DFT results

manganese at the coincidence interface of iridium (111) with silicon-terminated 3C-SiC(111), on the most strongly compressed Ir site, 0.77 nm²/solute, 4:3 matched surface cells, rotated 30°, SiC strained by 1.9%/1.9%; r²SCAN (remark: not checked against measurements; an idealized interface, with no sites tried inside the SiC); E_seg vs. substitutional solute in bulk Ir (E_seg < 0: segregation favored) -0.04 eV